Q: What does LAK on r2SCAN geometries give for In2O3 (cubic, Ia-3) with a substitutional Si content of 9.5×10²⁰/cm³ (3.12% of In lattice sites) (periodic supercell, dopant charge state q = 0, site next to 6 O, undoped r2SCAN cell parameters, site point group -3, SOC not included) (remark: not checked against measurements; another form is close in energy, and other methods may prefer it)?
A: The shift of the lowest VBM sublevel (doped − undoped) is -0.268 eV, the share of the valence-band-edge spectral weight in the lowest split level is 8 %, the doping shift ΔE_v of the second-lowest-energy component of the split VB edge is 0.035 eV and the spectral weight of the second-lowest sublevel of the split valence band edge is 81 %.

Q: What does optB88-vdW//rev-vdW-DF2 give for the surface reaction Ni(CH2CHCH2)2* → Ni(CH2CHCH2)(CH2CCH2)* + H* on the Ni-terminated δ-Ni2Si(100) surface (axes b < a < c) (remark: this method puts whole depositions too far uphill)?
A: The ΔE_r (each adsorbed species calculated separately) is 0.20 eV.

Task: estimate the harmonic transition-state theory on rev-vdW-DF2 result for W(CH2)* dissociation to W* + CH2* over the Si-terminated tetragonal WSi2(112) slab (remark: this method missed its lab check on barriers).
Answer: log10 k_f(200 °C) in s⁻¹ -1.0, log10 k_f(300 °C) in s⁻¹ 1.4 and log10 k_f(400 °C) in s⁻¹ 3.2

Q: What does transition-state theory on r2SCAN+rVV10 give for the reaction N-H* + Ru(EtCp)2 → N-Ru(EtCp)* + EtCpH (Ru(EtCp)2 = bis(ethylcyclopentadienyl)ruthenium) at a full inhibitor layer of butyltrihydroxysilane (bound by Si(nBu)(OH)3 + NH2* → SiC4H11O3* + NH3; 3.4 per nm²) on a-Si3N4 surface bearing 4.3 NH2 groups and 4.3 NH groups per nm² (10 Pa gas pressure, 1.16 nm² cell) (remark: not checked against measurements; from a constrained structure, not a true saddle; its edge-sharing tetrahedra may be unusually reactive; one patch of a glass that a learned potential made; the slab has a lower form; with estimated vibrations)?
A: The lg(A/s⁻¹) for the forward reaction of the adsorbed reactant, T = 250 °C is 12.9 and the log10 of the surface reaction rate constant relative to the adsorbed state, k in s⁻¹, T = 250 °C is -47.4.

Q: What does ωB97M-V//ωB97X-D3(BJ) give for the abstraction reaction SiH3Cl + H → SiH3 + HCl in the gas phase?
A: The Eckart tunnelling factor κ at 100 °C for the highest TS is 1.4, the Eckart tunnelling factor κ at 200 °C for the highest TS is 1.2, the Eckart tunnelling factor κ at 300 °C for the highest TS is 1.2 and the Eckart tunnelling factor κ at 400 °C for the highest TS is 1.1.

Task: estimate the r2SCAN+rVV10 result for the reaction Al* + 3 CH3OH(g) → Al vacancy holding 3 H + Al(OCH3)3(g) at a top Al atom (originally bonded to 3 O) on bare amorphous Al2O3 (1.11 nm² cell) (remark: this method missed its lab check on which materials etch; one patch of a glass that a learned potential made).
Answer: net reaction energy per atom removed -1.18 eV

Q: What does r2SCAN+rVV10 give for a single Ru adatom on Ru(0001) with a quarter monolayer of S (remark: functionals disagree on its spin; the added element's arrangement is assumed)?
A: The adatom–S bond length (shortest) at the lowest-barrier diffusion transition state is 2.29 angstrom, the transition-state height above the clean surface's topmost atom, for the lowest-barrier hop is 0.34 angstrom, the Bader charge at the transition state for the most favourable hop is 0.31 e and the absolute Hirshfeld spin moment of the adatom at the saddle point of the easiest hop is 1.89 μ_B.

Task: estimate the B2GP-PLYP-D3(BJ)//ωB97X-D3(BJ) result for the polar dissociation of an isolated ReOCl molecule to ReCl⁺ and O⁻ by electron impact (remark: not checked against measurements; includes a large, rough spin-orbit shift).
Answer: thermochemical threshold at 0 K 13.41 eV

Task: estimate the r2SCAN ΔSCF on r2SCAN+rVV10 geometries result for a surface Ti atom (bonded to 5 N, and to C of the adsorbate; 0.1 Å below the adsorbate-free surface's top heavy atom; one of 2 alike) beside intact adsorbed benzaldehyde on pristine TiN(100) (adsorbed at an areal density of 0.86/nm²) (remark: its lab check passed, but had no case like this).
Answer: XPS chemical shift of Ti 2p3/2 from the substrate component 0.16 eV, initial-state Ti 2p3/2 chemical shift referenced to the substrate signal 0.25 eV and final-state component of the Ti 2p3/2 CLS (referenced to the substrate line) -0.09 eV

Task: estimate the HSE result for L12 Ru3Nb (remark: not checked against measurements; this method has a lower state, which isn't used).
Answer: combined area of the spin-up and spin-down Fermi surfaces 62.3 Å⁻², average carrier speed at the Fermi level 7.52 ×10⁵ m/s and DOS at E_F 0.833 states/(eV atom)

Q: What does r2SCAN+rVV10 with PBEsol's Born charges and ε∞ give for anatase TiO2 with 1 Mg for Ti and 1 interstitial Mg in 16 formula units (lowest arrangement found, stress-free, space group Pmm2, the ideal anatase cell's axes a ≤ b, single domain at 0 K and fixed strain) (remark: this method missed its lab check; the cell is polar, so this may be a frozen ferroelectric's response)?
A: The average static dielectric constant is 59.8, the static dielectric constant along a is 85.7, the static permittivity ε_b is 69.4 and the static relative permittivity along the c axis is 24.2.

Task: estimate the PBEsol on r2SCAN+rVV10 geometries result for Ga in place of Zr at the 180° domain wall on (010) in polar orthorhombic (Pca21) ZrO2 (with the tetragonal pattern reversed and the polar layers in register, which is locally Pbca, charge -1, defect at (0, 0, 0) of the non-polar parent's cell, one defect per 54 Å² of wall, wall moving with oxygen crossing the cation plane) (remark: not checked against measurements).
Answer: ΔE‡ for motion of the undefected domain wall, same area of wall 0.650 eV

Task: estimate the rev-vdW-DF2 result for the reaction CuH* + H* → Cu* + H2* on Al-terminated θ-CuAl2(001) (remark: this method missed its lab check; the saddle is only one stage's, and another may be higher; a lower minimum lies just before the saddle; DFT didn't follow the whole path).
Answer: energy barrier measured from the isolated adsorbed reactants 0.65 eV

Q: What does r2SCAN+rVV10 give for the reaction SiMe3(NMe2) → SiC5H15N(H)* (in which the surface's O-H bond parts, with what it took from the surface in brackets; SiMe3(NMe2) = (dimethylamino)trimethylsilane) on amorphous WO3 with an OH density of 4.1 nm⁻², as a model of native W oxide (cell footprint 1.46 nm²) (remark: one patch of a glass that a learned potential made)?
A: The bond distance of the new N-H bond in the final state is 1.06 angstrom.

Task: estimate the PBEsol on HSE06 geometries result for a Hf vacancy in zircon-type hafnium silicate (charge +2, spin 1, about C2 symmetry, nucleus: O with 1 Si at 1.70 Å and 1 Hf at 2.34 Å, with the most spin, mean of 2 alike) (remark: the state is in doubt).
Answer: ¹⁷O isotropic hyperfine coupling constant -10.1 MHz, oxygen-17 anisotropic hyperfine constant b, defined by A∥ = a + 2b -47.2 MHz, eQV_zz/h at the ¹⁷O nucleus -9.40 MHz and Voronoi spin population of the atom 0.647 electrons

Q: What does HISS give for V_Si near the interface of a pseudomorphic Si0.75Ge0.25 epilayer on Si(001) (3.4 Å into the Si from interface 1, at a site bonded to 4 Si, Fermi level at the VBM of Si0.75Ge0.25, against Si) (remark: one site in one model; not checked against measurements)?
A: The defect formation energy E_f for q = +2 is 4.74 eV, the defect formation energy E_f for q = +1 is 4.65 eV, the defect formation energy E_f for q = -1 is 5.46 eV and the defect formation energy E_f for q = -2 is 6.40 eV.